First-principles data

Formula  Space group  Case  Theory  net spin moment [Bohr magnetons per atom]
HfZrMoTiO8  P222  -0.8% uniaxial strain along [010]  mTASK  0.17